DFT results

| Compound | Method | Remark | Molecular dipole moment [D] |
|---|---|---|---|
| gaseous MoH(NH2)Cl4 | ωB97X-D3(BJ) | a species has a lower, rearranged form | 2.25 |